Computed values

hexagonal ZrB2 (zirconium diboride) (space group P6/mmm) (AlB2-type structure, in shear on (0001) along [2-1-10], other stresses relaxed) was studied in DFT-r2SCAN (remark: past the first instability in r2SCAN), where its separation of the zirconium–boron neighbours most extended by the load when sheared to 24.5% strain equals 2.921 Å, its separation of the zirconium–boron neighbours most extended by the load when sheared to 28% strain equals 2.984 Å, its separation of the zirconium–boron neighbours most extended by the load when sheared to 31.5% strain equals 3.049 Å and its separation of the zirconium–boron neighbours most extended by the load when sheared to 35% strain equals 3.114 Å.